HSE06 (relaxed in HSE06) run on hydrogen interstitial (H_i) in a-In-Ga-Zn-O with In:Ga:Zn = 1:3:6, realization no. 1 of the 154-atom cell, electron chemical potential at the CBM, atomic reference ½H₂ (remark: a learned potential made the glass; the activation energy is too high, to judge by measurements) finished: lowest formation energy plus long-range migration barrier (charge +1) = 0.49 eV
r²SCAN run on a-InGaO (In:Ga = 3:1), In atom (bonded to 5 O; to 6 O without the defect; 2.40 Å from the defect) at an O vacancy (charge 0; the missing O was bonded to 3 In and 1 Ga; nearest metals Ga at 1.6 Å, In at 1.9 Å, In at 2.4 Å, In at 2.5 Å and In at 3.7 Å) (remark: such values missed their lab check, which had only other elements; a learned potential made the glass) finished: quadrupole coupling C_Q of ¹¹⁵In = 154 MHz, field-gradient asymmetry η = 0.77
r2SCAN+rVV10 run on Pt(111) surface carrying 15.0 adsorbed chlorine atoms per nm², with no termination before adsorption, lateral cell area of 0.80 nm² (remark: a rebuilt layer, which a real surface needn't reach; r2SCAN+rVV10's magnetism here may be an artefact; this method missed its lab check on level shifts) finished: work function = 7.10 eV, change in work function from the unmodified surface = 1.31 eV
r2SCAN with HSE06 band edges + a polaron self-interaction correction run on sinoite (Si₂ON₂), Hf substitutional on Si (HfSi) (remark: spin-orbit coupling matters here, and is left out; less sure for a partly filled d or f shell; the host's gap may be too narrow) finished: transition level above valence band (+1/0) = 0.49 eV, transition level below conduction band (+1/0) = 6.12 eV
transition-state theory on HSE06-D3(BJ)//r2SCAN+rVV10 with a ωB97M-V cluster correction run on strained Si₀.₅Ge₀.₅(001)-(2×1):H, lattice-matched in plane to Si (−2.0%), with the reaction site excluded from the H coverage, reaction SiH2Cl2(g) → SiH2Cl* + Cl* (dissociative adsorption) at the two atoms of one dimer (bare Ge and bare Ge), 2.36 nm² slab cell (remark: r2SCAN+rVV10 missed its lab check on barriers; one random arrangement of the alloy) finished: log10 of the rate constant of crossing the barrier in s⁻¹ (from the adsorbed state, 800 °C) = 9.2, log10 of the rate constant of crossing the barrier in s⁻¹ (from the adsorbed state, 1000 °C) = 9.6
ωB97M-V//ωB97X-D3(BJ) run on gaseous PtOCl2, name: dichlorooxoplatinum finished: O 2p share of the extra electron's orbital in the relaxed anion = 63 %, Pt 5d share of the extra electron's orbital in the relaxed anion = 33 %, root-mean-square radius of the extra electron's orbital in the relaxed anion = 1.4 Å
PBEsol + a wind-force scattering model run on TaAl₃ (space group I4/mmm, tetragonal), jump of one matrix aluminum atom into an adjacent vacant aluminum site, diffusion step of 2.71 Å between crystallographically equivalent Al sites, Wyckoff position 4d, displacement -0.5, -0.5, 0 in lattice coordinates, Strukturbericht D0_22 (remark: the same calculation in r2SCAN missed its lab check; may be far off, as the crystal has few carriers; its sign is often wrong in transition metals) finished: electron-wind coefficient K, the wind's effective charge times the resistivity (negative if pushed along the electron flow) (current along the jump) = -69 μΩ cm
HSE06+D3(BJ)//r2SCAN+rVV10 run on Mo cluster of 2 atoms on β-Si₃N₄(101̄0) carrying 4.5 NH₂/nm² and 4.5 NH/nm², lowest-energy structure found, unreacted with the surface (remark: the same calculation in r2SCAN+rVV10 missed its lab check; may include a change of the surface itself) finished: binding energy per atom against free atoms (positive if bound) = 2.27 eV